Simulation summary

crystal	space group	system	functional	remark	result
lead tin titanium oxide Pb2SnTiO6	P4mm, #99	started as Cm	DFT-PBE	doubtful: it includes the strain energy of another functional's geometry	energy relative to the P4mm structure -0.01 meV/atom
α-LiFeO2-type LiInO2	-	+2.4% biaxial strain in the (001) plane	DFT-PBEsol	without LO-TO splitting	top optical phonon 502 cm⁻¹
MgZnO2	P3m1	-3% biaxial strain in the (0001) plane	DFT-PBEsol	without LO-TO splitting	top optical phonon 562 cm⁻¹
TiSi3O8	R-3m, #166	R3m order with 12% unlike pairs	rigid-ion Morse (force field)	-	volume 18.4 Å³ per atom
intermetallic CuSn4AuBi4	C2, #5	+0.8% biaxial strain in the (001) plane	DFT-PBE	-	volume 28.2 Å³ per atom
Ge2N2O	Cmc21	+3% biaxial strain in the (001) plane, other dimensions held	mBJ	-	mean electron mass 0.33 electron masses
platinum nickel oxide PtNiO2	R-3m, #166	-	SCAN	not the ground state; doubtful	mean Fermi velocity 4.771 10⁵ m/s
manganese telluride MnTe	P63/mmc, #194	+1.5% biaxial strain in the (11-20) plane	PBE+rVV10L	-	net moment 0.00 μB per atom